Computed values

Zr<sub>7</sub>Ni<sub>6</sub> (space group R-3m, no. 166); r2SCAN; DOS near E<sub>F</sub> (about ±0.4 eV) 0.982 states/eV per atom
Sr<sub>4</sub>AuHg<sub>3</sub> (space group Pmm2, no. 25); r2SCAN; D<sub>calc</sub> 7.344 g/cm3; ⟨d<sub>NN</sub>⟩ 3.220 angstrom; lattice parameter a 4.418 angstrom; b-axis length 4.858 angstrom; c lattice constant 12.11 angstrom; ⟨d⟩ from the Hg site to its 2 NNs 3.095 angstrom
Nb<sub>3</sub>Co<sub>2</sub>Cu (space group P4/mmm, no. 123); BEEF-vdW; volume 15 Å³/atom
beta-MoSi<sub>2</sub>, uniaxial [0001] strain of -1.5%; LDA; calculated band gap 0.0 eV
Zr<sub>3</sub>SnN (space group Cmcm, no. 63); PBEsol; Debye temperature (elastic) 387.9 K
Mn<sub>3</sub>PtN (space group P-4m2, no. 115); HSE06; calculated band gap 0.0 eV
Pb<sub>2</sub>HfTiO<sub>6</sub> (space group Fm-3m, no. 225); HSEsol; calculated band gap 3.5 eV
Fe4IrIn5 (space group P4/mmm); r2SCAN; total magnetic moment per atom 0.9 μB/atom
Pb<sub>2</sub>Hf<sub>2</sub>ZrO<sub>8</sub> (space group C2/m, no. 12), pressurized to 15 GPa; r2SCAN (remark: doubtful); effective mass of electrons 1.16 m_e
Cd<sub>5</sub>SnSe<sub>4</sub>Te<sub>2</sub> (space group Pmm2, no. 25); PBEsol; formation energy from the elements -0.2 eV atom⁻¹
Sr<sub>4</sub>SO<sub>3</sub> (space group P-43m, no. 215); B1WC; calculated band gap 3.7 eV
CrV<sub>2</sub>WN<sub>4</sub> (space group P-6m2, no. 187), ordered P-6m2 structure with 9% unlike-atom pairs; r2SCAN; formation energy from the elements -0.9 eV atom⁻¹
Ta<sub>2</sub>Co (space group I4/mcm, no. 140), uniaxial [001] strain of -1.6%; PBEsol (remark: doubtful: the average over energy may be far from the value at the Fermi level itself, and can even change the other way); DOS near E<sub>F</sub> (about ±0.2 eV) 0.819 states/eV per atom
ordered Ge<sub>2.5</sub>Si<sub>0.5</sub>C<sub>2</sub> (space group Imm2, no. 44), pressurized to 9 GPa; GFN1-xTB (tight binding); DOS near E<sub>F</sub> (about ±0.2 eV) 0.131 states/eV per atom
Cd<sub>3</sub>MgS<sub>2</sub>Te<sub>2</sub> (space group Pmm2, no. 25), -0.8% biaxial strain parallel to (100); PBEsol; calculated smallest direct gap 0.764 eV
Ba3SnBr2 (space group Immm); HSE06 (remark: doubtful: it includes the strain energy of another functional's geometry); formation energy from the elements -1.6 eV atom⁻¹
ordered Mg<sub>0.5</sub>Cd<sub>0.5</sub>S (space group Amm2, no. 38); r2SCAN+D3(BJ); hole effective mass (harmonic mean over directions) 1.189 m_e
LaNi<sub>3</sub>PtAl<sub>6</sub> (space group Amm2, no. 38); HSE06; volume 15 Å³/atom
Rb2TeSeS4 (space group P1, no. 1); PBEsol; volume 30 Å³/atom
C<sub>10</sub>H<sub>10</sub>F<sub>4</sub>N<sub>2</sub>Zn (space group P2<sub>1</sub>/c, no. 14); HSE06+D3(BJ); effective mass of electrons 2.60 m_e
Zr<sub>12</sub>AlSi<sub>5</sub>C<sub>6</sub> (space group P-62m, no. 189); PET-OMAD-S (machine-learned potential); volume 16 Å³/atom
BaCuSi<sub>2</sub> (space group Cmcm, no. 63); r2SCAN (remark: without LO-TO splitting); highest phonon wavenumber at q = 0 (without LO–TO splitting) 354 cm⁻¹
MgSe2 (space group Pnnm); CAM-B3LYP; calculated band gap 5.0 eV
ordered Ta<sub>0.6</sub>Nb<sub>0.4</sub>C (space group Immm, no. 71), +2.25% biaxial strain parallel to (010); r2SCAN; lattice parameter a 3.229 angstrom; b-axis length 4.442 angstrom; c lattice constant 16.16 angstrom; D<sub>calc</sub> 11.30 g/cm3; ⟨d<sub>NN</sub>⟩ 2.221 angstrom; shortest Nb nearest-neighbour distance 2.221 angstrom
Cu<sub>2</sub>CdSiS<sub>2</sub>Te<sub>2</sub> (space group C2, no. 5); HSE06; calculated smallest direct gap 1.628 eV; optical transition energy (median) 5.215 eV
Lu<sub>2</sub>CN<sub>2</sub>O<sub>2</sub> (space group P6<sub>3</sub>/mmc, no. 194), lattice parameters set to In<sub>2</sub>CN<sub>2</sub>O<sub>2</sub> values; DD-r2SCANH; calculated band gap 6.2 eV
Mo<sub>3</sub>Co<sub>3</sub>Pt<sub>2</sub> (space group Pmm2, no. 25); EV93; DOS near E<sub>F</sub> (about ±0.2 eV) 0.867 states/eV per atom; spin polarization near the Fermi level -30.27 %; maximum local spin moment 1.787 Bohr magnetons
anti-CdI2-type Ti<sub>2</sub>O (space group P-3m1, no. 164), [0001], [1-100] shear strain component = +4.5%; LDA (VWN); calculated band gap 0.0 eV
BrF5 (space group Cmc21); rev-vdW-DF2 (remark: doubtful: two programs disagree under rev-vdW-DF2); hole effective mass (harmonic mean over directions) 1.987 m_e
MoS<sub>3</sub> (space group P6<sub>3</sub>, no. 173); PBEsol+DMFT; calculated band gap 0.5 eV
TiNi<sub>4</sub>Au (space group F-43m, no. 216); r2SCAN; lattice parameter a 6.646 angstrom; D<sub>calc</sub> 10.85 g/cm3; ⟨d<sub>NN</sub>⟩ 2.485 angstrom; shortest Ti nearest-neighbour distance 2.756 angstrom; longest Ti–X distance (X = first-shell neighbor) 2.878 angstrom
Ta<sub>2</sub>Pd<sub>4</sub>Hg<sub>3</sub> (space group C2/m, no. 12); HSE06; calculated band gap 0.0 eV